Calculated properties

crystal & space group & functional & remark & average electron effective mass [m0] \\
\hline
SnGeSSe & R3m & r2SCAN & - & 0.28 \\
Ca$_2$O$_4$Ti & Pbam, #55 & AM05 & - & 1.90 \\
Al$_2$CuLiSeTe$_3$ & P1, #1 & PBEsol & - & 0.18 \\
Br$_4$Ca$_3$PbTe$_2$ & Pm, #6 & r2SCAN & - & 0.47 \\
Al$_3$B$_2$P$_5$ & R3m, #160 & LDA & - & 0.35 \\
HfPt$_2$S$_6$Se$_2$Zr & Cm, #8 & BEEF-vdW & doubtful & 0.67 \\
AlLi$_2$S$_3$SeY & Pm, #6 & r2SCAN & - & 0.45 \\
AgF$_6$HfRb & P312, #149 & HSE06 & - & 0.69 \\
AgBr$_2$K$_3$ & I4/mmm, #139 & r2SCAN & - & 0.51 \\
Bi$_2$NaRbSe$_4$ & C2, #5 & PBEsol & - & 0.28 \\
KNaSe & P4/nmm, #129 & LDA & - & 0.23 \\
S$_3$SeSi$_2$ & P$\bar{3}$m1, #164 & r2SCAN+D3(BJ) & - & 0.39 \\
SrCaS2 & R-3m & LDA & - & 0.41 \\
As$_4$BeSiSnZn & I$\bar{4}$, #82 & LDA & - & 0.27 \\
AgCsKSb & P2$_1$/m, #11 & r2SCAN & - & 0.38 \\
AuO$_4$Sb & I$\bar{4}$, #82 & r2SCAN & - & 0.49 \\